Relaxed structures from a DFT study of these cases:
- a 2-atom Nb cluster on β-Si3N4(10-10) with 4.5 NH2 and 4.5 NH per nm²
- a single Nb adatom on β-Si3N4(10-10) with 4.5 NH2 and 4.5 NH per nm²
- a 3-atom Nb cluster on β-Si3N4(10-10) with 4.5 NH2 and 4.5 NH per nm²
- a 4-atom Nb cluster on β-Si3N4(10-10) with 4.5 NH2 and 4.5 NH per nm²
- a 5-atom Nb cluster on β-Si3N4(10-10) with 4.5 NH2 and 4.5 NH per nm²
- a 6-atom Nb cluster on β-Si3N4(10-10) with 4.5 NH2 and 4.5 NH per nm²

They can include metastable forms and reference structures, such as a clean host or a free molecule. Learned potentials proposed many of the starting structures, and made any amorphous part.

A slab (H30N54Nb5Si36, net moment 1 μB), relaxed in r2SCAN+rVV10 with the first 48 atoms held:
125
Lattice="11.5584 0 0 -1.5723 11.451 0 0 0 27.6" pbc="T T F"
H 10.956 0.417 2
H 8.768 2.326 2
H 6.58 4.234 2
H 4.391 6.142 2
H 2.203 8.051 2
H 0.014 9.96 2
H 4.838 0.961 3.159
H 2.649 2.87 3.159
H 0.461 4.778 3.159
H 9.831 6.686 3.159
H 7.642 8.595 3.159
H 5.454 10.504 3.159
Si 10.872 0.317 3.477
Si 8.683 2.225 3.477
Si 6.495 4.134 3.477
Si 4.306 6.042 3.477
Si 2.118 7.951 3.477
Si -0.071 9.859 3.477
N 5.232 0.477 3.956
N 9.247 0.663 3.975
N 3.044 2.386 3.956
N 7.058 2.571 3.975
N 0.855 4.294 3.956
N 4.87 4.48 3.975
N 10.225 6.203 3.956
N 2.681 6.388 3.975
N 8.037 8.111 3.956
N 0.493 8.297 3.975
N 5.848 10.02 3.956
N 9.863 10.205 3.975
N 0.355 1.511 4.179
N 9.725 3.42 4.179
N 7.536 5.328 4.179
N 5.348 7.237 4.179
N 3.159 9.145 4.179
N 0.971 11.054 4.179
Si 1.998 1.186 4.629
Si -0.19 3.095 4.629
Si 9.18 5.004 4.629
Si 6.991 6.912 4.629
Si 4.803 8.82 4.629
Si 2.614 10.729 4.629
Si 6.138 1.516 4.997
Si 3.95 3.425 4.997
Si 1.761 5.333 4.997
Si -0.427 7.242 4.997
Si 8.943 9.15 4.997
Si 6.754 11.059 4.997
N 7.246 0.591 5.94
N 5.065 2.509 5.938
N 2.89 4.429 5.927
N 0.68 6.313 5.942
N 10.055 8.235 5.954
N 7.871 10.141 5.952
N 2.113 1.276 6.362
N -0.076 3.192 6.359
N 9.286 5.085 6.357
N 7.093 6.989 6.365
N 4.915 8.893 6.367
N 2.734 10.819 6.362
Si 3.221 0.349 7.306
Si 1.048 2.282 7.306
Si 10.416 4.179 7.318
Si 8.226 6.075 7.315
Si 6.043 7.987 7.327
Si 3.844 9.884 7.309
Si 3.019 4.571 7.649
Si 7.389 0.731 7.657
Si 5.199 2.652 7.659
Si 0.816 6.448 7.667
Si 10.183 8.369 7.686
Si 8.008 10.277 7.682
N 9.011 0.404 8.134
N 6.829 2.304 8.122
N 4.665 4.233 8.109
N 2.476 6.154 8.089
N 0.261 8.016 8.145
N 9.642 9.955 8.191
N 4.202 1.378 8.337
N 2.037 3.313 8.264
N -0.196 5.22 8.29
N 9.134 7.155 8.294
N 6.943 9.079 8.3
N 4.742 10.986 8.299
N 0.141 1.263 8.387
N 9.518 3.154 8.39
N 7.334 5.046 8.393
N 5.15 6.972 8.444
N 2.939 8.878 8.387
N 0.755 10.767 8.362
H 4.904 0.707 8.702
Si 3.497 7.306 8.85
Si 10.062 1.574 8.865
Si 7.885 3.465 8.855
Si 5.701 5.387 8.866
Si 1.292 9.203 8.854
Si -0.847 11.16 8.894
H 2.657 2.715 9.025
H 7.17 8.734 9.223
H 5.026 10.598 9.19
H -0.298 5.189 9.308
H 9.281 6.869 9.253
Nb 1.621 3.438 10.525
N 1.074 9.04 10.544
N 9.962 1.26 10.55
N 7.709 3.274 10.551
N 5.634 5.236 10.636
N 3.335 7.2 10.61
N -0.9 11.106 10.651
Nb 3.766 1.805 10.76
H 9.032 1.185 10.936
H 7.037 2.621 10.944
H 6.441 4.632 10.872
H 2.788 8.008 10.915
H 9.691 11.252 10.949
H 0.741 8.181 10.974
H -0.561 10.197 10.965
H 5.837 6.137 11.067
H 4.226 7.263 11.09
H 10.543 1.837 11.167
H 8.472 3.475 11.183
H 1.445 9.72 11.203
Nb 2.28 5.462 11.826
Nb 1.862 1.299 11.862
Nb 3.983 4.078 11.908

A slab (H30N54Nb5Si36, net moment 1 μB), relaxed in r2SCAN+rVV10 with the first 48 atoms held:
125
Lattice="11.5584 0 0 -1.5723 11.451 0 0 0 27.6" pbc="T T F"
H 10.956 0.417 2
H 8.768 2.326 2
H 6.58 4.234 2
H 4.391 6.142 2
H 2.203 8.051 2
H 0.014 9.96 2
H 4.838 0.961 3.159
H 2.649 2.87 3.159
H 0.461 4.778 3.159
H 9.831 6.686 3.159
H 7.642 8.595 3.159
H 5.454 10.504 3.159
Si 10.872 0.317 3.477
Si 8.683 2.225 3.477
Si 6.495 4.134 3.477
Si 4.306 6.042 3.477
Si 2.118 7.951 3.477
Si -0.071 9.859 3.477
N 5.232 0.477 3.956
N 9.247 0.663 3.975
N 3.044 2.386 3.956
N 7.058 2.571 3.975
N 0.855 4.294 3.956
N 4.87 4.48 3.975
N 10.225 6.203 3.956
N 2.681 6.388 3.975
N 8.037 8.111 3.956
N 0.493 8.297 3.975
N 5.848 10.02 3.956
N 9.863 10.205 3.975
N 0.355 1.511 4.179
N 9.725 3.42 4.179
N 7.536 5.328 4.179
N 5.348 7.237 4.179
N 3.159 9.145 4.179
N 0.971 11.054 4.179
Si 1.998 1.186 4.629
Si -0.19 3.095 4.629
Si 9.18 5.004 4.629
Si 6.991 6.912 4.629
Si 4.803 8.82 4.629
Si 2.614 10.729 4.629
Si 6.138 1.516 4.997
Si 3.95 3.425 4.997
Si 1.761 5.333 4.997
Si -0.427 7.242 4.997
Si 8.943 9.15 4.997
Si 6.754 11.059 4.997
N 7.267 0.616 5.942
N 2.873 4.41 5.947
N 7.864 10.136 5.944
N 5.07 2.506 5.951
N 0.685 6.326 5.951
N 10.058 8.232 5.952
N 2.096 1.26 6.352
N -0.073 3.179 6.356
N 9.298 5.093 6.356
N 7.114 7.019 6.362
N 4.93 8.919 6.36
N 2.702 10.8 6.353
Si 3.213 0.345 7.307
Si 1.038 2.252 7.311
Si 10.414 4.164 7.304
Si 8.218 6.073 7.303
Si 6.028 7.989 7.319
Si 3.834 9.885 7.293
Si 7.373 0.721 7.672
Si 5.166 2.615 7.682
Si 2.988 4.526 7.676
Si 0.806 6.443 7.682
Si 10.178 8.351 7.68
Si 7.99 10.264 7.666
N 9.012 0.381 8.133
N 2.441 6.101 8.147
N 9.611 9.922 8.148
N 6.799 2.276 8.223
N 4.621 4.188 8.161
N 0.249 8.018 8.182
N 4.125 1.407 8.277
N 9.505 3.118 8.348
N 1.937 3.325 8.302
N 7.298 5.032 8.335
N -0.255 5.243 8.3
N 9.107 7.154 8.308
N 4.773 10.937 8.267
N 0.141 1.224 8.381
N 5.126 6.945 8.36
N 2.933 8.849 8.352
N 6.933 9.061 8.365
N 0.737 10.773 8.38
Si 7.894 3.495 8.84
Si 5.667 5.378 8.849
Si 10.066 1.553 8.859
Si 3.49 7.283 8.857
Si 1.315 9.214 8.853
Si -0.894 11.097 8.861
H 7.489 8.477 8.992
H 2.204 2.949 9.203
H 0.021 4.854 9.192
H 9.408 6.748 9.185
H 4.266 11.287 9.216
H 4.193 1.22 9.287
Nb 5.699 10.318 10.36
N 5.559 5.213 10.547
N 9.905 1.426 10.559
N 7.817 3.399 10.586
N 3.24 7.136 10.554
N 1.38 9.209 10.601
N -0.981 10.805 10.555
H 9.329 0.656 10.937
H 3.238 6.187 10.904
H 1.67 8.292 10.949
H 9.659 10.61 10.935
Nb 6.707 1.338 11.04
H 8.719 3.229 11.019
H 7.313 4.178 11.004
H 5.078 4.438 10.989
H 0.49 9.509 10.998
H 3.889 7.704 11.11
H 10.699 1.616 11.155
H 5.693 5.998 11.167
Nb 3.288 10.538 11.195
H -0.48 11.434 11.173
Nb 5.107 1.08 12.786
Nb 5.236 10.667 12.833

A slab (H30N54Nb5Si36, net moment 1 μB), relaxed in r2SCAN+rVV10 with the first 48 atoms held:
125
Lattice="11.5584 0 0 -1.5723 11.451 0 0 0 27.6" pbc="T T F"
H 10.956 0.417 2
H 8.768 2.326 2
H 6.58 4.234 2
H 4.391 6.142 2
H 2.203 8.051 2
H 0.014 9.96 2
H 4.838 0.961 3.159
H 2.649 2.87 3.159
H 0.461 4.778 3.159
H 9.831 6.686 3.159
H 7.642 8.595 3.159
H 5.454 10.504 3.159
Si 10.872 0.317 3.477
Si 8.683 2.225 3.477
Si 6.495 4.134 3.477
Si 4.306 6.042 3.477
Si 2.118 7.951 3.477
Si -0.071 9.859 3.477
N 5.232 0.477 3.956
N 9.247 0.663 3.975
N 3.044 2.386 3.956
N 7.058 2.571 3.975
N 0.855 4.294 3.956
N 4.87 4.48 3.975
N 10.225 6.203 3.956
N 2.681 6.388 3.975
N 8.037 8.111 3.956
N 0.493 8.297 3.975
N 5.848 10.02 3.956
N 9.863 10.205 3.975
N 0.355 1.511 4.179
N 9.725 3.42 4.179
N 7.536 5.328 4.179
N 5.348 7.237 4.179
N 3.159 9.145 4.179
N 0.971 11.054 4.179
Si 1.998 1.186 4.629
Si -0.19 3.095 4.629
Si 9.18 5.004 4.629
Si 6.991 6.912 4.629
Si 4.803 8.82 4.629
Si 2.614 10.729 4.629
Si 6.138 1.516 4.997
Si 3.95 3.425 4.997
Si 1.761 5.333 4.997
Si -0.427 7.242 4.997
Si 8.943 9.15 4.997
Si 6.754 11.059 4.997
N 2.872 4.41 5.942
N 0.702 6.341 5.941
N 7.865 10.134 5.946
N 7.251 0.601 5.952
N 5.065 2.506 5.952
N 10.063 8.23 5.952
N 2.122 1.294 6.361
N -0.064 3.194 6.358
N 9.267 5.075 6.353
N 7.088 6.986 6.354
N 4.917 8.903 6.356
N 2.733 10.817 6.356
Si 3.225 0.347 7.302
Si 1.033 2.262 7.315
Si 10.398 4.16 7.293
Si 8.206 6.07 7.309
Si 6.028 7.977 7.313
Si 3.849 9.89 7.306
Si 7.372 0.719 7.683
Si 5.186 2.624 7.68
Si 2.998 4.537 7.662
Si 0.806 6.444 7.671
Si 10.16 8.34 7.684
Si 7.981 10.251 7.675
N 9.006 0.374 8.147
N 4.619 4.196 8.145
N 2.447 6.104 8.126
N 6.815 2.293 8.188
N 0.236 8.001 8.223
N 9.613 9.911 8.163
N 4.114 1.428 8.309
N 9.495 3.122 8.346
N -0.217 5.208 8.264
N 9.121 7.131 8.281
N 6.929 9.05 8.302
N 0.729 10.757 8.329
N 4.738 10.97 8.302
N 0.131 1.219 8.355
N 1.943 3.33 8.362
N 7.3 5.048 8.381
N 5.13 6.951 8.388
N 2.943 8.845 8.357
Si 1.328 9.222 8.84
Si -0.901 11.104 8.846
Si 10.054 1.558 8.857
Si 7.882 3.491 8.858
Si 5.668 5.371 8.862
Si 3.494 7.277 8.861
H 2.512 2.739 8.972
H 4.423 1.015 9.18
H -0.703 5.553 9.235
H 7.201 8.67 9.2
H 5.025 10.574 9.187
H 9.211 6.926 9.285
Nb 0.733 4.553 10.328
N -1.008 10.947 10.545
N 9.802 1.416 10.551
N 7.955 3.503 10.605
N 5.57 5.078 10.555
N 3.288 7.131 10.557
N 1.245 9.146 10.585
H 9.806 0.47 10.908
H 4.653 4.849 10.921
H 2.771 6.304 10.907
H 8.233 2.587 10.964
H 7.069 3.817 11.001
H 2.146 9.035 11.036
H 0.699 9.908 10.984
H 10.061 10.18 10.991
H 10.447 1.993 11.105
Nb 0.24 7.036 11.058
H 0.694 0.289 11.158
Nb 9.893 4.814 11.198
H 6.031 5.73 11.18
H 4.039 7.383 11.186
Nb 0.28 4.848 12.815
Nb 10.242 6.782 12.825

A slab (H30N54Nb5Si36, net moment 1 μB), relaxed in r2SCAN+rVV10 with the first 48 atoms held:
125
Lattice="11.5584 0 0 -1.5723 11.451 0 0 0 27.6" pbc="T T F"
H 10.956 0.417 2
H 8.768 2.326 2
H 6.58 4.234 2
H 4.391 6.142 2
H 2.203 8.051 2
H 0.014 9.96 2
H 4.838 0.961 3.159
H 2.649 2.87 3.159
H 0.461 4.778 3.159
H 9.831 6.686 3.159
H 7.642 8.595 3.159
H 5.454 10.504 3.159
Si 10.872 0.317 3.477
Si 8.683 2.225 3.477
Si 6.495 4.134 3.477
Si 4.306 6.042 3.477
Si 2.118 7.951 3.477
Si -0.071 9.859 3.477
N 5.232 0.477 3.956
N 9.247 0.663 3.975
N 3.044 2.386 3.956
N 7.058 2.571 3.975
N 0.855 4.294 3.956
N 4.87 4.48 3.975
N 10.225 6.203 3.956
N 2.681 6.388 3.975
N 8.037 8.111 3.956
N 0.493 8.297 3.975
N 5.848 10.02 3.956
N 9.863 10.205 3.975
N 0.355 1.511 4.179
N 9.725 3.42 4.179
N 7.536 5.328 4.179
N 5.348 7.237 4.179
N 3.159 9.145 4.179
N 0.971 11.054 4.179
Si 1.998 1.186 4.629
Si -0.19 3.095 4.629
Si 9.18 5.004 4.629
Si 6.991 6.912 4.629
Si 4.803 8.82 4.629
Si 2.614 10.729 4.629
Si 6.138 1.516 4.997
Si 3.95 3.425 4.997
Si 1.761 5.333 4.997
Si -0.427 7.242 4.997
Si 8.943 9.15 4.997
Si 6.754 11.059 4.997
N 7.249 0.595 5.949
N 5.075 2.522 5.94
N 2.883 4.415 5.944
N 7.867 10.137 5.95
N 0.681 6.317 5.953
N 10.06 8.23 5.956
N 2.147 1.325 6.354
N -0.086 3.197 6.355
N 9.269 5.074 6.358
N 7.091 6.982 6.356
N 4.913 8.9 6.355
N 2.747 10.824 6.352
Si 3.224 0.346 7.284
Si 1.03 2.258 7.294
Si 10.394 4.165 7.314
Si 8.209 6.066 7.314
Si 6.022 7.969 7.309
Si 3.845 9.881 7.309
Si 7.37 0.714 7.675
Si 5.202 2.646 7.657
Si 2.995 4.555 7.665
Si 0.794 6.447 7.683
Si 10.174 8.357 7.691
Si 7.986 10.252 7.681
N 6.82 2.296 8.14
N 2.43 6.11 8.137
N 8.995 0.377 8.163
N 4.618 4.197 8.175
N 0.248 8.011 8.205
N 9.611 9.919 8.184
N 0.103 1.202 8.277
N 4.155 1.412 8.308
N 1.97 3.311 8.322
N -0.222 5.21 8.292
N 9.131 7.135 8.283
N 6.92 9.055 8.288
N 0.729 10.735 8.261
N 4.723 10.979 8.302
N 9.504 3.144 8.406
N 7.323 5.048 8.41
N 5.122 6.941 8.371
N 2.947 8.85 8.375
Si 10.069 1.561 8.828
Si 1.32 9.224 8.846
H 4.711 0.821 8.933
Si 7.863 3.463 8.873
Si 5.689 5.384 8.905
Si 3.491 7.272 8.858
Si -0.864 11.119 8.864
H 1.386 3.671 9.09
H 7.065 8.76 9.243
H 4.945 10.633 9.226
H -0.375 5.17 9.293
H 9.144 6.948 9.275
Nb 3.135 2.401 10.229
N 10.089 1.45 10.578
N 7.762 3.152 10.564
N 5.601 5.272 10.603
N 3.292 7.083 10.555
N 1.337 9.267 10.6
N -0.859 11.075 10.554
H 2.838 6.216 10.836
H 9.964 0.499 10.912
H 9.301 1.991 10.94
H 6.856 2.864 10.924
H 2.064 8.624 10.935
H 4.872 4.688 11.029
H 0.463 8.973 11.024
H 10.088 10.421 11.032
H 6.462 5.166 11.113
H 4.142 7.154 11.1
H 8.209 3.783 11.216
Nb 0.797 1.728 11.394
Nb 2.712 0.132 11.48
H 4.265 1.544 11.559
Nb 3.077 2.736 12.745
Nb 1.811 1.133 13.716

A slab (H30N54Nb5Si36, net moment 1 μB), relaxed in PBEsol with the first 48 atoms held:
125
Lattice="11.5584 0 0 -1.5723 11.451 0 0 0 27.6" pbc="T T F"
H 10.956 0.417 2
H 8.768 2.326 2
H 6.58 4.234 2
H 4.391 6.142 2
H 2.203 8.051 2
H 0.014 9.96 2
H 4.838 0.961 3.159
H 2.649 2.87 3.159
H 0.461 4.778 3.159
H 9.831 6.686 3.159
H 7.642 8.595 3.159
H 5.454 10.504 3.159
Si 10.872 0.317 3.477
Si 8.683 2.225 3.477
Si 6.495 4.134 3.477
Si 4.306 6.042 3.477
Si 2.118 7.951 3.477
Si -0.071 9.859 3.477
N 5.232 0.477 3.956
N 9.247 0.663 3.975
N 3.044 2.386 3.956
N 7.058 2.571 3.975
N 0.855 4.294 3.956
N 4.87 4.48 3.975
N 10.225 6.203 3.956
N 2.681 6.388 3.975
N 8.037 8.111 3.956
N 0.493 8.297 3.975
N 5.848 10.02 3.956
N 9.863 10.205 3.975
N 0.355 1.511 4.179
N 9.725 3.42 4.179
N 7.536 5.328 4.179
N 5.348 7.237 4.179
N 3.159 9.145 4.179
N 0.971 11.054 4.179
Si 1.998 1.186 4.629
Si -0.19 3.095 4.629
Si 9.18 5.004 4.629
Si 6.991 6.912 4.629
Si 4.803 8.82 4.629
Si 2.614 10.729 4.629
Si 6.138 1.516 4.997
Si 3.95 3.425 4.997
Si 1.761 5.333 4.997
Si -0.427 7.242 4.997
Si 8.943 9.15 4.997
Si 6.754 11.059 4.997
N 7.257 0.6 5.946
N 2.895 4.433 5.932
N 0.679 6.318 5.95
N 5.06 2.499 5.952
N 10.058 8.24 5.96
N 7.875 10.149 5.959
N 2.124 1.285 6.367
N -0.086 3.179 6.358
N 9.29 5.085 6.363
N 7.102 6.996 6.373
N 4.924 8.893 6.373
N 2.749 10.832 6.369
Si 3.24 0.376 7.323
Si 1.078 2.311 7.326
Si 10.428 4.181 7.323
Si 8.236 6.082 7.324
Si 6.053 7.993 7.341
Si 3.855 9.89 7.313
Si 7.403 0.746 7.662
Si 5.191 2.652 7.683
Si 2.994 4.544 7.675
Si 0.814 6.449 7.678
Si 10.183 8.374 7.694
Si 8.009 10.283 7.693
N 6.839 2.315 8.129
N 4.67 4.245 8.108
N 2.471 6.156 8.101
N 9.021 0.411 8.163
N 0.259 8.021 8.175
N 9.645 9.961 8.203
N 1.99 3.343 8.29
N -0.243 5.262 8.314
N 9.116 7.176 8.33
N 6.946 9.084 8.338
N 0.765 10.762 8.35
N 4.76 10.989 8.322
N 0.157 1.276 8.412
N 4.249 1.344 8.399
N 9.533 3.16 8.417
N 7.347 5.051 8.41
N 2.957 8.882 8.407
N 5.163 6.978 8.47
H 5.025 0.64 8.613
Si 10.08 1.582 8.89
Si 7.897 3.469 8.871
Si 5.707 5.384 8.877
Si 3.502 7.295 8.865
Si 1.308 9.208 8.864
Si -0.83 11.165 8.876
H 9.45 6.74 9.192
H 7.339 8.612 9.157
H 5.144 10.525 9.151
H -0.16 5.064 9.327
H 3.721 3.231 10.15
Nb 1.84 3.29 10.377
N 10.015 1.277 10.596
N 7.718 3.288 10.58
N 3.301 7.137 10.625
N 1.171 9.026 10.578
N -0.849 11.131 10.643
N 5.684 5.226 10.667
Nb 4.072 1.524 10.806
H 6.564 4.683 10.875
H 2.602 7.883 10.867
H 9.741 11.394 10.932
H 9.078 1.198 10.996
H 6.995 2.655 10.955
H 0.571 8.319 11.008
H -0.598 10.193 10.982
H 5.8 6.161 11.079
H 4.159 7.382 11.134
H 10.593 1.91 11.179
H 8.514 3.412 11.205
H 1.454 9.8 11.204
Nb 2.076 1.173 11.745
Nb 2.353 5.279 11.677
Nb 4.136 4.002 11.877

A slab (H30N54Nb5Si36, net moment 1 μB), relaxed in rev-vdW-DF2 with the first 48 atoms held:
125
Lattice="11.5584 0 0 -1.5723 11.451 0 0 0 27.6" pbc="T T F"
H 10.956 0.417 2
H 8.768 2.326 2
H 6.58 4.234 2
H 4.391 6.142 2
H 2.203 8.051 2
H 0.014 9.96 2
H 4.838 0.961 3.159
H 2.649 2.87 3.159
H 0.461 4.778 3.159
H 9.831 6.686 3.159
H 7.642 8.595 3.159
H 5.454 10.504 3.159
Si 10.872 0.317 3.477
Si 8.683 2.225 3.477
Si 6.495 4.134 3.477
Si 4.306 6.042 3.477
Si 2.118 7.951 3.477
Si -0.071 9.859 3.477
N 5.232 0.477 3.956
N 9.247 0.663 3.975
N 3.044 2.386 3.956
N 7.058 2.571 3.975
N 0.855 4.294 3.956
N 4.87 4.48 3.975
N 10.225 6.203 3.956
N 2.681 6.388 3.975
N 8.037 8.111 3.956
N 0.493 8.297 3.975
N 5.848 10.02 3.956
N 9.863 10.205 3.975
N 0.355 1.511 4.179
N 9.725 3.42 4.179
N 7.536 5.328 4.179
N 5.348 7.237 4.179
N 3.159 9.145 4.179
N 0.971 11.054 4.179
Si 1.998 1.186 4.629
Si -0.19 3.095 4.629
Si 9.18 5.004 4.629
Si 6.991 6.912 4.629
Si 4.803 8.82 4.629
Si 2.614 10.729 4.629
Si 6.138 1.516 4.997
Si 3.95 3.425 4.997
Si 1.761 5.333 4.997
Si -0.427 7.242 4.997
Si 8.943 9.15 4.997
Si 6.754 11.059 4.997
N 5.067 2.511 5.949
N 2.891 4.43 5.939
N 7.247 0.592 5.951
N 0.681 6.314 5.953
N 10.056 8.236 5.965
N 7.872 10.143 5.963
N 2.112 1.276 6.372
N -0.077 3.192 6.369
N 9.286 5.086 6.367
N 7.093 6.989 6.375
N 4.915 8.893 6.376
N 2.735 10.819 6.372
Si 3.229 0.359 7.326
Si 1.055 2.29 7.326
Si 10.423 4.188 7.339
Si 8.232 6.083 7.335
Si 6.049 7.994 7.347
Si 3.851 9.891 7.328
Si 7.4 0.744 7.675
Si 5.209 2.665 7.677
Si 3.029 4.58 7.669
Si 0.827 6.46 7.684
Si 10.194 8.382 7.705
Si 8.02 10.29 7.701
N 6.845 2.321 8.142
N 4.678 4.25 8.135
N 2.49 6.168 8.112
N 9.027 0.421 8.157
N 0.276 8.033 8.167
N 9.658 9.972 8.215
N 2.052 3.314 8.295
N -0.184 5.228 8.318
N 9.143 7.166 8.319
N 6.949 9.091 8.326
N 4.748 10.998 8.329
N 0.155 1.282 8.437
N 4.213 1.388 8.367
N 9.533 3.173 8.44
N 7.349 5.065 8.444
N 2.955 8.895 8.435
N 0.772 10.786 8.412
N 5.166 6.99 8.493
H 4.922 0.708 8.733
Si 10.071 1.588 8.914
Si 7.895 3.479 8.903
Si 5.71 5.399 8.92
Si 3.508 7.317 8.899
Si 1.304 9.216 8.901
Si -0.835 11.174 8.945
H 2.685 2.697 9.053
H 5.042 10.598 9.222
H -0.278 5.191 9.346
H 9.264 6.894 9.296
H 7.151 8.759 9.27
N 9.961 1.26 10.607
N 7.699 3.271 10.606
Nb 1.645 3.433 10.554
N 1.074 9.036 10.599
N 5.632 5.239 10.701
N 3.331 7.194 10.668
N -0.901 11.112 10.713
Nb 3.777 1.8 10.813
H 6.453 4.634 10.934
H 9.019 1.185 10.991
H 7.012 2.611 10.99
H 2.759 8.002 10.964
H 0.716 8.174 11.024
H -0.562 10.192 11.024
H 9.675 11.255 11.002
H 5.833 6.15 11.136
H 10.546 1.841 11.232
H 4.229 7.292 11.154
H 8.456 3.478 11.256
H 1.44 9.72 11.272
Nb 1.849 1.317 11.923
Nb 2.275 5.458 11.877
Nb 3.996 4.067 11.98

A slab (H30N54Nb5Si36, net moment 1 μB), relaxed in PBEsol with the first 48 atoms held:
125
Lattice="11.5584 0 0 -1.5723 11.451 0 0 0 27.6" pbc="T T F"
H 10.956 0.417 2
H 8.768 2.326 2
H 6.58 4.234 2
H 4.391 6.142 2
H 2.203 8.051 2
H 0.014 9.96 2
H 4.838 0.961 3.159
H 2.649 2.87 3.159
H 0.461 4.778 3.159
H 9.831 6.686 3.159
H 7.642 8.595 3.159
H 5.454 10.504 3.159
Si 10.872 0.317 3.477
Si 8.683 2.225 3.477
Si 6.495 4.134 3.477
Si 4.306 6.042 3.477
Si 2.118 7.951 3.477
Si -0.071 9.859 3.477
N 5.232 0.477 3.956
N 9.247 0.663 3.975
N 3.044 2.386 3.956
N 7.058 2.571 3.975
N 0.855 4.294 3.956
N 4.87 4.48 3.975
N 10.225 6.203 3.956
N 2.681 6.388 3.975
N 8.037 8.111 3.956
N 0.493 8.297 3.975
N 5.848 10.02 3.956
N 9.863 10.205 3.975
N 0.355 1.511 4.179
N 9.725 3.42 4.179
N 7.536 5.328 4.179
N 5.348 7.237 4.179
N 3.159 9.145 4.179
N 0.971 11.054 4.179
Si 1.998 1.186 4.629
Si -0.19 3.095 4.629
Si 9.18 5.004 4.629
Si 6.991 6.912 4.629
Si 4.803 8.82 4.629
Si 2.614 10.729 4.629
Si 6.138 1.516 4.997
Si 3.95 3.425 4.997
Si 1.761 5.333 4.997
Si -0.427 7.242 4.997
Si 8.943 9.15 4.997
Si 6.754 11.059 4.997
N 7.28 0.637 5.934
N 7.862 10.126 5.945
N 5.066 2.508 5.961
N 2.874 4.414 5.954
N 0.691 6.337 5.964
N 10.068 8.238 5.962
N 2.091 1.26 6.37
N -0.08 3.17 6.373
N 9.304 5.088 6.37
N 7.127 7.024 6.368
N 4.919 8.888 6.35
N 2.699 10.8 6.355
Si 3.226 0.348 7.323
Si 1.032 2.249 7.34
Si 10.423 4.172 7.332
Si 8.229 6.082 7.315
Si 6.027 7.992 7.316
Si 3.851 9.896 7.296
Si 7.362 0.704 7.682
Si 5.18 2.611 7.698
Si 2.988 4.525 7.687
Si 0.814 6.463 7.703
Si 10.199 8.361 7.697
Si 7.99 10.268 7.664
N 9.035 0.396 8.095
N 6.818 2.29 8.222
N 4.62 4.184 8.187
N 2.443 6.096 8.176
N 0.264 8.037 8.247
N 9.616 9.929 8.157
N 4.832 10.892 8.221
N 4.14 1.403 8.32
N 1.936 3.324 8.342
N -0.244 5.253 8.338
N 9.121 7.161 8.34
N 2.932 8.84 8.332
N 9.531 3.144 8.432
N 7.307 5.047 8.362
N 5.127 6.946 8.367
N 6.955 9.04 8.399
N 0.741 10.791 8.414
N 0.14 1.242 8.466
Si 10.038 1.548 8.894
Si 7.893 3.497 8.869
Si 5.67 5.384 8.857
Si 3.492 7.294 8.869
H 7.598 8.4 8.909
Si 1.355 9.249 8.91
Si -0.895 11.097 8.894
H 2.347 2.84 9.145
H 0.169 4.766 9.138
H 9.522 6.677 9.148
H 4.382 1.063 9.266
Nb 5.585 10.262 10.048
H 5.807 0.241 10.261
N 9.654 1.313 10.585
N 7.769 3.433 10.63
N 5.594 5.216 10.584
N 3.244 7.181 10.579
N -1.02 10.773 10.593
N 1.488 9.337 10.674
H 9.346 0.328 10.817
H 7.055 4.14 10.931
H 9.637 10.412 10.915
H 4.915 4.569 10.99
H 3.21 6.238 10.97
H 1.769 8.394 11.01
H 0.567 9.634 11.046
Nb 7.14 1.275 11.131
H 8.659 3.614 11.102
H 5.683 6.065 11.147
H 3.917 7.779 11.105
H 0.893 0.033 11.244
H 10.288 1.663 11.307
Nb 3.46 10.568 11.5
Nb 5.792 10.36 12.617
Nb 6.013 0.764 13.237
